Calculated properties

- 4H-silicon carbide, Au_i center, total magnetization (μB): 0 for q = +1, 1 for q = 0, metastable minimum for q = +1: HISS (remark: one charge is never the lowest (negative U); this method missed its lab check) transition level ε(+/0) measured from the VBM 2.32 eV, transition level ε(+/0) measured down from the CBM 1.36 eV
- orthorhombic hafnium oxide (Pca21), V_O–Mg_Hf center, ground-state configuration in each charge state: DD-r2SCAN (remark: not checked against measurements) transition level ε(0/−) measured from the VBM 4.88 eV, ∂(ε(0/-1) − E_VBM)/∂P 1 meV/GPa, pressure derivative of the (0/-1) level depth below the conduction-band minimum 10 meV/GPa
- 2H-MoS2 (P63/mmc), Bi on Mo's site: DD-RSH-CAM (remark: spin-orbit coupling matters here, and is left out; this method missed its lab check) transition level ε(0/−) measured from the VBM 0.49 eV, transition level ε(0/−) measured down from the CBM 0.98 eV
- HfZrO4 (Pc), interstitial H next to interstitial H, an ordered alloy, in its lowest form at each charge: HSE06 (remark: the pair may not be bound; not checked against measurements) transition level ε(2+/0) measured from the VBM 3.82 eV, ∂(ε(+2/0) − E_VBM)/∂P 2 meV/GPa, pressure derivative of the (+2/0) level depth below the conduction-band minimum 9 meV/GPa